Simulation summary

We ran HSE06 on an unsaturated bond on a Ge atom bonded to three other Ge atoms, close to the interface of GeO$_2$ on Ge(001) (0.9 Å into the Ge from interface 1, total charge +1, reaction: Ge-H + H in a bond of the channel → bare Ge + H2) (remark: one path at one site in one model; an end point may not be fully relaxed; the path dips below its end; not checked against measurements) and found that its product-state energy referenced to the neutral dangling bond alone, gaseous H$_2$ and a hole at the valence band edge of Ge is 0.47 eV.